DFT results

At the HSE06 level, AcAuO$_6$U (I-4) shows a calculated direct band gap of 3.40 eV.